crystal  symmetry  case  functional  remark  formation energy [eV]
Li2Mo6P3Cl3  Pm  neutral chlorine-on-molybdenum antisite defect (site 2 of 6), 28-atom host supercell, chemical potentials taken from the elemental phases  DFT (PBEsol)  doubtful: it includes the strain energy of another functional's geometry  1.50
Mg3ZnO4  Pm-3m  neutral vacancy on the oxygen sublattice (next to 4 Mg and 2 Zn), 32-atom host supercell, chemical potentials taken from the elemental phases  DFT (PBE)  doubtful: it includes the strain energy of another functional's geometry  5.62
Al2AsSb  C222  neutral antimony-on-arsenic antisite defect (site 2 of 2), 24-atom host supercell, chemical potentials taken from the elemental phases  DFT (PBE)  doubtful: it includes the strain energy of another functional's geometry  0.93
Mg2GeSiO6  R3  neutral vacancy on the oxygen sublattice (site 1 of 2), 40-atom host supercell, chemical potentials taken from the elemental phases  DFT (PBE)  doubtful: it includes the strain energy of another functional's geometry  5.68
SnSiGe2  Pmn21  neutral germanium self-interstitial, 32-atom host supercell, chemical potentials taken from the elemental phases  DFT (PBE)  doubtful: it includes the strain energy of another functional's geometry  3.34
Co2NiSi6  P-3m1  neutral nickel-on-silicon antisite defect (next to 1 Co and 3 Ni), 36-atom host supercell, chemical potentials taken from the elemental phases  DFT (r2SCAN)  doubtful: it includes the strain energy of another functional's geometry  1.10
Mg2ZrTiS6  R3  neutral Mg-on-Zr antisite, 40-atom cell, from the pure elements  RPBE  doubtful: it includes the strain energy of another functional's geometry  3.81
HgZnS2  Cm  neutral Hg-on-Zn antisite (site 1 of 3), 36-atom cell, from the pure elements  SevenNet-0 (machine-learned potential)  -  1.36
tetragonal FeTe  P4/nmm  neutral iron-on-tellurium antisite defect, 32-atom simulation cell, Te-rich chemical potentials  PET-OMat-S (machine-learned potential)  doubtful: it includes the strain energy of another functional's geometry  2.64
Cu2AlGaSe4  I-4  neutral copper-on-aluminum antisite defect, 40-atom host supercell, chemical potentials taken from the elemental phases  PBE+D3  doubtful: it includes the strain energy of another functional's geometry  2.37
MgZnSn2O6  R3  neutral vacancy on the zinc sublattice, 40-atom host supercell, chemical potentials taken from the elemental phases  MACE-MPA-0 (machine-learned potential)  -  4.81
TaSiC2  P3m1  neutral vacancy on the carbon sublattice (next to 4 Ta), 32-atom host supercell, chemical potentials taken from the elemental phases  DFT (PBE)  -  0.47
GeCr2SiTe6  R3  neutral Te interstitial, 30-atom cell, from the pure elements  r2SCAN+rVV10  doubtful: it includes the strain energy of another functional's geometry  1.76
antiperovskite Na3OCl  -  neutral vacancy on the oxygen sublattice, 35-atom host supercell, chemical potentials taken from the elemental phases  DFT (PBEsol)  -  4.78
O3-NaCoO2  R-3m  neutral vacancy on the sodium sublattice, 28-atom host supercell, chemical potentials taken from the elemental phases  DFT (r2SCAN)  -  2.36
ZrTiN2  R-3m  neutral vacancy on the zirconium sublattice, 32-atom host supercell, chemical potentials taken from the elemental phases  DFT (PBE)  doubtful: it includes the strain energy of another functional's geometry  2.53
SrPd2As2  I4/mmm  neutral arsenic-on-palladium antisite defect, 25-atom host supercell, chemical potentials taken from the elemental phases  DFT (PBEsol)  doubtful: it includes the strain energy of another functional's geometry  1.65
Bi2Sb2Se3Te3  Cm  neutral bismuth-on-antimony antisite defect (site 1 of 2), 30-atom host supercell, chemical potentials taken from the elemental phases  PET-OMat-S+D3(BJ) (machine-learned potential)  -  -0.26
MgCdCl4  -  neutral vacancy on the cadmium sublattice in a sheet, 24-atom host supercell, chemical potentials taken from the elemental phases  revPBE+D3  doubtful: it includes the strain energy of another functional's geometry  5.00
PtPdSi  I-4m2  neutral platinum-on-silicon antisite defect, in-plane strain: +3% biaxial, plane: (001), cell size: 24 atoms, μi = μi(pure element)  DFT (PBE)  doubtful: it includes the strain energy of another functional's geometry  3.22
Zr3WMo2N6  P1  neutral molybdenum-on-zirconium antisite defect (site 2 of 3), 36-atom host supercell, chemical potentials taken from the elemental phases  DFT (PBEsol)  -  2.08
cubic Laves phase HfMo2  -  neutral vacancy on the hafnium sublattice, 24-atom simulation cell, Mo-rich chemical potentials  DFT (PBEsol)  -  5.25
NdLaTe6  -  neutral vacancy on the neodymium sublattice in a sheet, 32-atom host supercell, chemical potentials taken from the elemental phases  DFT (r2SCAN)  doubtful: it includes the strain energy of another functional's geometry  7.44
RbLuO2  R-3m  neutral vacancy on the oxygen sublattice, 28-atom host supercell, chemical potentials taken from the elemental phases  DFT (PBE)  -  6.40
Pb4SnSe2Te3  Cm  neutral interstitial helium, 30-atom host supercell, chemical potentials taken from the elemental phases  DFT (r2SCAN)  -  0.76
In5Ga2AlSb8  Amm2  neutral Li interstitial, 32-atom cell, from the pure elements  DFT (PBE)  doubtful  -0.34
Cu2InAlSe4  P-3m1  neutral vacancy on the aluminum sublattice, 32-atom host supercell, chemical potentials taken from the elemental phases  DFT (PBE)  doubtful  3.62
Zn2SeTe  R3m  neutral tellurium-on-selenium antisite defect, 28-atom host supercell, chemical potentials taken from the elemental phases  SCAN  doubtful: it includes the strain energy of another functional's geometry  0.52
HfFeGe  P31m  neutral vacancy on the germanium sublattice (next to 3 Fe and 6 Hf), 27-atom host supercell, chemical potentials taken from the elemental phases  DFT (PBE)  doubtful: it includes the strain energy of another functional's geometry  2.80
InGaN2  P-4m2  neutral In vacancy, 32-atom cell, from the pure elements  DFT (LDA)  doubtful: it includes the strain energy of another functional's geometry  6.32
Ti6InAlC2  P4/mmm  neutral vacancy on the titanium sublattice (site 2 of 3), 30-atom host supercell, chemical potentials taken from the elemental phases  SevenNet-0 (machine-learned potential)  -  2.59
TiIrO4  I-4m2  neutral vacancy on the titanium sublattice, 30-atom host supercell, chemical potentials taken from the elemental phases  PET-OMat-S (machine-learned potential)  -  8.22